harmonic transition-state theory on RPBE//rev-vdW-DF2 predicts that the reaction CH2C(CH2)NH2* → CH2C(CH2)NH* + H* on Cu(111) has a log10 of the rate constant of the forward reaction in s⁻¹ at 200 °C of 0.0, a log10 of the rate constant of the forward reaction in s⁻¹ at 300 °C of 2.3, a log10 of the rate constant of the forward reaction in s⁻¹ at 400 °C of 3.9 and a base-10 logarithm of the per-site reverse rate constant in s⁻¹ at 300 °C and unit coverages of 7.7.
r2SCAN-D4/SMD//B3LYP-D4 gives the aqueous reaction CH3C(O)OOH + H14OSi9 (SMILES O[Si]12[SiH2][SiH]3[SiH2][SiH]([SiH2][SiH]1[SiH2]3)[SiH2]2) → CH3COOH + H14O2Si9 (SMILES O[Si]12O[SiH]3[SiH2][SiH]([SiH2][SiH]([SiH2]3)[SiH2]1)[SiH2]2) (undissociated molecules at 1 mol/L in pure water, no explicit solvent) (remark: checked against only a few measurements) a G(products) − G(reactants) at 25 °C of -490.1 kJ mol⁻¹.
scalar-relativistic LDA predicts that an isolated pair of neutral Tc and Ru atoms (lowest electronic state found, classical scattering by the repulsive part of the potential, by centre-of-mass energy) (remark: not checked against measurements) has a momentum-transfer cross section at 100 eV of 4.33 Å², a momentum-transfer cross section at 300 eV of 2.96 Å², a momentum-transfer cross section at 1000 eV of 1.77 Å² and a momentum-transfer cross section at 3000 eV of 0.952 Å².
RPBE//rev-vdW-DF2 predicts that adsorbed CHC(C)C on Ru(101̄5) (remark: the same calculation in rev-vdW-DF2 missed its lab check) has a formation energy ΔEf with respect to gaseous CH₄ and H₂ of 6.56 eV.
r2SCAN molecular dynamics predicts that the recoil ejection of Ge from the surface of Si₀.₅Ge₀.₅(100)-p(2×2) (clean, buckled dimers) (kick along the outward normal to the Ge atom, which has 1 Ge-Ge and 2 Ge-Si bonds to the surface and lies 0.01 Å below the highest atom, 1.22 nm² cell at 0 K, one trajectory after a recoil of 7.778 eV) has a mag. moment on the Ge (atomic spheres, 130.33 fs) of 0.66 μB and a mag. moment on the Ge (atomic spheres, 170.08 fs) of 0.71 μB.
scalar-relativistic CCSD(T) predicts that a pair of neutral F and Cr atoms in vacuum (lowest electronic state found, classical scattering, repulsive part of the potential, vs. center-of-mass energy) (remark: not checked against measurements; less sure, as one determinant describes the pair poorly) has a momentum-transfer cross section at 3000 eV of 0.266 Å².
HSE06 on r2SCAN geometries predicts that an O atom (bonded to 3 Ga; 2.65 Å from the defect) at an O vacancy (charge +2; the missing O was bonded to 2 Ga and 2 Zn; nearest metals Ga at 1.8 Å, Zn at 2.3 Å, Zn at 2.6 Å, Ga at 2.6 Å and Zn at 3.0 Å) in amorphous gallium-zinc oxide (2:1 Ga:Zn) (remark: such values missed their lab check; a learned potential made the glass; includes a lasting rearrangement of the glass) has a C_Q(¹⁷O) of 6.71 MHz.
r2SCAN with half a core hole gives an O atom (neighbours In at 2.05 Å (which has 5 O), In at 2.09 Å (6 O), In at 2.25 Å (6 O), In at 2.47 Å (6 O)) in amorphous In-Ga oxide (In:Ga = 3:1) (defect-free, quenched sample 1, rearranged to a lower form, 1 eV broadening, energy scale calibrated to ZnO's measured peak) (remark: such values missed their lab check; a learned potential made the glass) a X-ray absorption onset E_onset at the O K edge (0.25 Mb criterion) of 531.29 eV, a spectral centroid Ec of the oxygen K-edge absorption in the range 528 to 548 eV of 538.53 eV, an energy of the 1st of 3 peaks in the oxygen K-edge X-ray absorption spectrum of 533.2 eV, a photon energy of O K-edge absorption peak 2 of 3 of 537.4 eV and an O K-edge XAS peak energy E_peak (3rd of 3) of 540.8 eV.
CCSD(T)//ωB97X-D3(BJ) gives the gas-phase DEA reaction BaI₂ + e⁻ → BaI⁻ + I (remark: not checked against measurements) a thermochemical reaction threshold ΔE(0 K) of 2.53 eV.
B2GP-PLYP-D3(BJ)//ωB97X-D3(BJ) gives gas-phase NH₂⁺ formation via e⁻ + Ti(NH₂)₂ → Ti(NH₂) + NH₂⁺ + 2e⁻ (remark: not checked against measurements) a thermochemical reaction threshold ΔE(0 K) of 15.15 eV.
PBE0-D3(BJ)//ωB97X-D3(BJ) predicts that gaseous IrF3⁻ (quartet, anion of: iridium trifluoride) (remark: a ground state's spin is unsure) has a doublet–quartet electronic energy gap (ED − EQ) of 0.14 eV.
hybrid DFT (HSE06) gives F on O's site next to interstitial F in monoclinic ZrO2 (space group P21/c) (in its lowest form at each charge) (remark: not checked against measurements) a formation energy change ΔE_form of the defect in charge state 0 for a -1.5% hydrostatic change in cell volume of 9 meV, a formation energy change ΔE_form of the defect in charge state 0 for a +1.5% hydrostatic change in cell volume of -6 meV, a change in defect formation energy at -2% biaxial strain in the (001) plane for charge state 0 of -18 meV, a change in defect formation energy at +2% biaxial strain in the (001) plane for charge state 0 of -4 meV, a strain-induced shift in formation energy for charge state q = 0, uniaxial stress along [100], ε = -1% of -47 meV and a strain-induced shift in formation energy for charge state q = 0, uniaxial stress along [100], ε = +1% of 39 meV.